Calculated properties

[DFT (r2SCAN)] CuPdS2 in No. 131, (103) face: specific surface energy = 0.64 J m-2
[DFT (r2SCAN)] Y8NbPd7Bi8 in No. 216, (111) face: specific surface energy = 1.14 J m-2
[DFT (r2SCAN)] CaYIr4 in No. 216, (311) face: specific surface energy = 1.95 J m-2
[DFT (r2SCAN)] Ag8Se in No. 139, (301) face: specific surface energy = 0.74 J m-2
[r²SCAN+rVV10] hexagonal InN, (21-30) face: specific surface energy = 1.72 J m-2
[DFT (r2SCAN)] hexagonal Mg3BN3, (10-10) face: specific surface energy = 1.09 J m-2
[DFT (r2SCAN)] Ti8CO4 in P-4m2, (201) surface: specific surface energy = 1.90 J m-2
[DFT (r2SCAN)] Li3MgAg6 in No. 99, (001) face: specific surface energy = 0.81 J m-2
[DFT (r2SCAN)] kyawthuite (BiSbO4) in C2/c, (100) surface (remark: may be polar): specific surface energy = 1.69 J m-2
[DFT (r2SCAN)] Ca2Pd4Ga3 in No. 64, (101) face: specific surface energy = 1.07 J m-2
[DFT (r2SCAN)] orthorhombic ScRuSi, (101) face: specific surface energy = 1.53 J m-2
[DFT (r2SCAN)] Ba2PdCu in No. 59, (001) face, differently terminated: specific surface energy = 0.27 J m-2
[DFT (r2SCAN)] BaCoSi2 in Pmmn, (001) surface, no spin: specific surface energy = 0.64 J m-2
[DFT (r2SCAN)] Cd3(PO4)2 in No. 14, (13-1) face: specific surface energy = 0.71 J m-2
[DFT (r2SCAN)] TiTaSi in Fddd, (101) surface: specific surface energy = 2.53 J m-2
[DFT (PBEsol)] RhZn8Si7Sb16 in No. 82, (001) face: specific surface energy = 0.57 J m-2